Crystal & Space group & Functional & Range-separation parameter [Å⁻¹] \\
\hline
CdAlBiTe & R3m & a fit to the RPA's screening (on r2SCAN's bands) & 1.10 \\
Sb$_2$TeBr & R$\bar{3}$m, #166 & a fit to the RPA's screening (on r2SCAN's bands) & 1.13 \\